Ag6InGa8 [R-3], neutral Ag vacancy, 30-atom cell
functional: DFT-HSE06
D(E) averaged from about 0.4 eV below to about 0.4 eV above EF: 0.260 states/eV per atom